DFT results

r2SCAN on HSE06 geometries predicts that Sr on Zr's site in monoclinic ZrO2 (space group P21/c) (charge -1, spin 1/2, about C1 symmetry, nucleus: Sr with 7 O at 2.29 to 2.49 Å, part of the defect, 2.38 Å from the atom with the most spin) (remark: this charge is never the stable one; the sign means little, as η is near 1) has a ⁸⁷Sr quadrupolar coupling constant CQ of 71.7 MHz.
DD-PBE0 on HSE06 geometries gives Sr on Hf's site next to Sr on Hf's site in HfO2 (space group Pca21) (charge -1, spin 1/2, about C1 symmetry, nucleus: Sr with 8 O at 2.31 to 3.12 Å, part of the defect, 3.35 Å from the atom with the most spin) (remark: the electron may be partly the host's own) a ⁸⁷Sr quadrupolar coupling constant CQ of -60.9 MHz and a site spin magnetisation (Voronoi-cell integration) of 0.000 electrons.
HSE06 predicts that Cd on Ti's site in tetragonal SrTiO3 (space group I4/mcm) (charge -1, spin 1/2, about C1 symmetry, nucleus: Sr with 11 O at 2.45 to 2.96 Å, 2.81 Å from the atom with the most spin) (remark: this charge is never the stable one; some of the distortion may be the host's own) has a ⁸⁷Sr quadrupolar coupling constant CQ of -32.3 MHz, an EFG asymmetry parameter η of 0.13, a site spin magnetisation (Voronoi-cell integration) of -0.004 electrons, a site-projected net spin of s character (PAW sphere) of -0.002 electrons and a Nd↑ − Nd↓ in the atom's PAW sphere of -0.004 electrons.